DFT (r2SCAN) gives orthorhombic AgGe2O12Sc2Sr2V (Ibca) a lattice thermal conductivity along the most conductive direction at 300 K (r2SCAN) of 3.22 W/(m K).